Computed values

Within LAK on r2SCAN geometries, an H atom (neighbours Zn at 1.54 Å (which has 3 O); nearest O at 2.39 and 2.63 Å) at interstitial H (charge -1; as H on metal; nearest metals Zn at 1.5 Å, Ga at 2.5 Å, Ga at 2.7 Å, In at 2.9 Å and Ga at 3.0 Å) in amorphous InGaZnO4 (cooled at 3 K/ps) (remark: such values missed their lab check, which had only other elements; a learned potential made the glass; usually not the lowest form at this charge; includes a lasting rearrangement of the glass) is found to have a quadrupole coupling C_Q of ²H of 0.079 MHz and a field-gradient asymmetry η of 0.07.